Simulation summary

formula; symmetry; system; method; remark; result
monoclinic HfO2; P2_1/c; Hf-site Li (LiHf), charge -1, atom: Li with 5 O at 1.94 to 2.30 Å, part of the defect; PBEsol ΔSCF on r2SCAN geometries; such values missed their lab check, which had only other elements; Li 1s core-level binding energy shift relative to substitutional Li on the Hf site in charge state -3 0.47 eV
diamond cubic Si; -; Li–O complex (Li(i)–O(i)), charge +1, atom: Li with 1 O at 1.87 Å and 7 Si at 2.49 to 2.84 Å, part of the defect; HSE06 ΔSCF on r2SCAN geometries; "such values missed their lab check, which had only other elements; one k-point can split like atoms by about 0.3 eV"; Li 1s BE shift referenced to the Li_i defect with charge +1 0.04 eV
zincite (ZnO); -; Mg–Li complex (Mg(Zn)–Li(i)), charge +1, atom: Li with 3 O at 1.92 to 1.93 Å and 6 Zn at 2.39 to 2.48 Å, part of the defect; HSE06 ΔSCF on r2SCAN geometries; such values missed their lab check, which had only other elements; Li 1s core-level binding energy shift relative to substitutional Li on the Zn site in charge state -1 2.71 eV
monoclinic InGaZnO4; P2/m; Li–H complex (Li(Zn)–H(i)), Ga and Zn ordered in rows, charge 0, atom: Li with 1 H at 1.82 Å and 5 O at 1.89 to 2.19 Å, part of the defect; HSE06 ΔSCF on r2SCAN geometries; such values missed their lab check, which had only other elements; Li 1s core-level binding energy shift relative to substitutional Li on the Zn site in charge state -1 0.78 eV